First-principles data

Task: estimate the r2SCAN+rVV10 result for the (113) Be2GeTe4 surface (P-42c, #112).
Answer: specific surface energy 0.53 J/m^2

Task: estimate the r²SCAN result for GaInSc4 (P-6m2, #187).
Answer: mass density 4.64 g/cc, decomposition energy (negative if stable) 22 meV/atom, cohesion energy 4.05 eV atom⁻¹ and DOS at E_F 0.79 per eV per atom

Q: What does r²SCAN give for BaHfTi5O3N5 (I4/mmm)?
A: The surface energy of the most stable facet and termination is 0.57 J/m^2 and the work function Φ for the most stable facet and termination is 0.87 eV.

Task: estimate the r²SCAN result for As4Gd2KRu8Si4 (P4/mmm, #123) (remark: the magnetic order is undecided).
Answer: magnetization M 0.00 μ_B/atom

Task: estimate the r²SCAN result for Na2SiO3 (disodium metasilicate) (Cmc21, #36).
Answer: computed smallest direct gap 4.93 eV

Task: estimate the r²SCAN result for MgTiN2 (Pmma) (no spin).
Answer: formation enthalpy -1.52 eV atom⁻¹

Q: What does GGA-PBEsol give for rock-salt vanadium(IV) carbide?
A: The compression modulus is 330 GPa.

Task: estimate the r²SCAN result for CoGeZn (P4/nmm, #129).
Answer: formation enthalpy -0.05 eV atom⁻¹

Task: estimate the r²SCAN result for Ba2Gd5Sb3Te4 (P3m1).
Answer: atomic volume 33.8 Å³ per atom

Q: What does r²SCAN give for BHIr (P4/nmm, #129)?
A: The formation enthalpy is 0.10 eV atom⁻¹.

Task: estimate the r2SCAN+U result for Li3MoO4 (I-42m, #121).
Answer: compression modulus 101 GPa

Task: estimate the r²SCAN result for a neutral O vacancy defect in B2HfMgO6 (R-3, #148) (O-rich limit).
Answer: formation energy 6.92 eV

Q: What does r2SCAN+rVV10 give for an Ag interstitial in Cd10Mg4SnTe16 (I-42m, #121)?
A: The E_bind (single Ag interstitial) is 0.32 eV, the ΔV_rel(Ag_i) is 31.1 Å^3 and the change in total magnetic moment of the cell on adding one Ag atom is 1 Bohr magnetons.

Task: estimate the r²SCAN result for the (116) surface plane of Nd2WO6 (neodymium oxytungstate) (I41/acd, #142) (remark: 4f levels left out).
Answer: VBM depth below vacuum 6.47 eV

Q: What does HSE06 with spin-orbit coupling where it matters, over all directions give for InPO4 (indium orthophosphate) (Pnma, #62) (carriers: electrons)?
A: The average electron effective mass is 0.46 m0.

Q: What does r²SCAN give for the (100) AgCuTi2 surface (P4/nmm, #129) (slab: large)?
A: The fluorine adsorption energy calculated with the r²SCAN functional is -3.09 eV.

Q: What does RPBE against the same mixture relaxed again give for Ba23Sr6ZnO30 (P1) (compare: mixture)?
A: The energy above the competing-phase mixture (RPBE) is 25 meV/atom.

Task: estimate the r²SCAN result for CMo2Si3Zr3 (P63/mcm, #193).
Answer: compression modulus 193 GPa

Q: What does r2SCAN+rVV10 give for the (0001) ISbSe2Sn surface (P321, #150)?
A: The specific surface energy is 0.11 J/m^2.

Q: What does r²SCAN give for B4Fe3Ga (Pmmm, #47)?
A: The mass density is 6.78 g/cc, the decomposition energy (negative if stable) is 123 meV/atom, the cohesion energy is 5.26 eV atom⁻¹ and the DOS at E_F is 0.28 per eV per atom.

Task: estimate the HSE result for LiCuSc2Se4 (Pm).
Answer: computed smallest direct gap 2.05 eV and computed E_g (with SOC) 1.67 eV

Task: estimate the r2SCAN+U result for Ba2Cu2La2O15SrTi3 (Pma2, #28).
Answer: mass density 6.23 g/cc, decomposition energy (negative if stable) 16 meV/atom and DOS at E_F 0.03 per eV per atom

Q: What does r2SCAN+rVV10 give for the (010) surface of Li3MgBeAl7Sb4Te8 (P1)?
A: The specific surface energy is 0.31 J/m^2.

Task: estimate the HSE result for BeSO4 (anhydrous beryllium sulfate) (R32, #155).
Answer: computed smallest direct gap 8.39 eV